DFT results

NaNi$_{2}$S$_{3}$ (sodium nickel sulfide) (P$\bar{3}$m1, No. 164) by r²SCAN shifted to the HSE06 gap → computed absorption edge offset above E$_{g}$ 0.23 eV, direct absorption onset at α = 10 μm⁻¹ 1.24 eV, α$_{dir}$(589 nm) 14 per μm, theoretical maximum power conversion efficiency of a 0.5 μm thick solar cell from direct absorption 24.7 %
Sr$_{2}$InRuO$_{6}$ (strontium indium ruthenium oxide) (P2$_{1}$/c, No. 14) by r²SCAN shifted to the HSE06 gap → computed absorption edge offset above E$_{g}$ 0.27 eV, direct absorption onset at α = 10 μm⁻¹ 3.08 eV, α$_{dir}$(589 nm) 0.00 per μm, theoretical maximum power conversion efficiency of a 0.5 μm thick solar cell from direct absorption 5.7 %